DFT results

Compound; Symmetry; Functional; Remark; Result
MnCoSe2; P-4m2; r2SCAN+rVV10; "doubtful: it relaxed to a cell whose proportions differ from the given one's by over 8%; without LO-TO splitting"; highest optical phonon frequency at Γ 251 1/cm
YCuMo2O8; P-1; HSE06 hybrid DFT; -; lowest q = 0 optical phonon frequency ν_opt (minus sign if imaginary) 56.54 1/cm